formula & case & functional & remark & segregation energy at the most stable site, relative to the most stable site in bulk Al (negative = bound) [eV] \\
\hline
O solute at the fcc Al Σ5 (001) twist boundary & 1.25 solute atoms per nm² & r2SCAN meta-GGA & this method missed its lab check & -0.19 \\